compound	space group	case	theory	remark	result	observed
Mg3Au4Sn	Im-3m	substitutional Sb on the Sn site (SbSn), 1 in 4	WC	-	average DOS within approximately ±0.4 eV of the Fermi level 0.291 states/eV per atom	-
ZrPd14Bi	P4/mmm	neutral Bi on the Pd site (BiPd) (site 2 of 5), 32-atom cell	PBEsol	-	average DOS within approximately ±0.4 eV of the Fermi level 0.852 states/eV per atom	-
YMo4Cu3O12	Im-3	-	EV93	-	average DOS within approximately ±0.4 eV of the Fermi level 0.543 states/eV per atom	-
La6Sc3CoPt5	C2/m	far pair	PBEsol	-	average DOS within approximately ±0.4 eV of the Fermi level 0.988 states/eV per atom; binding energy E_b of the defect pair (negative for attraction) -0.003 eV	-
LaTi2Rh2	I4/mmm	neutral La on the Ti site (LaTi), 25-atom cell	HSE06	-	average DOS within approximately ±0.4 eV of the Fermi level 0.704 states/eV per atom	-
Fe4Pt5Pd	P4/mmm	substitutional Ni on the Fe site (NiFe) (site 2 of 2), 12.5% Ni	PBEsol	-	average DOS within approximately ±0.4 eV of the Fermi level 0.962 states/eV per atom; spin polarisation of the electronic states near the Fermi level -18.45 %; total spin magnetic moment of the cell 24.98 μB; highest spin moment of any atom 3.090 μB	-
SrCo3B2	P6/mmm	-	r²SCAN+rVV10	-	average DOS within approximately ±0.4 eV of the Fermi level 0.391 states/eV per atom	-
V3W	Fm-3m	neutral H interstitial, 32-atom cell	r2SCAN	-	average DOS within approximately ±0.4 eV of the Fermi level 1.236 states/eV per atom	-
tr6-calcium disilicide	-	neutral H interstitial (H_i), 24-atom cell	optB86b-vdW	doubtful	average DOS within approximately ±0.4 eV of the Fermi level 0.249 states/eV per atom	-
bcc elemental iron	-	-	r2SCAN	-	average DOS within approximately ±0.4 eV of the Fermi level 0.763 states/eV per atom; spin polarisation of the electronic states near the Fermi level -63.33 %; highest spin moment of any atom 2.793 μB	ordered moment 2.2 μB (for Fe, polarized neutron diffraction)
Mn2Pd4InSn	R-3m	neutral vacancy on the In sublattice (VIn), 32-atom cell	r2SCAN	-	average DOS within approximately ±0.4 eV of the Fermi level 0.421 states/eV per atom; spin polarisation of the electronic states near the Fermi level -9.75 %; highest spin moment of any atom 4.194 μB	-
CaAg4P2	Cmmm	substitutional Si on the P site (SiP), 25% Si	r²SCAN+D3(BJ)	-	average DOS within approximately ±0.4 eV of the Fermi level 0.225 states/eV per atom	-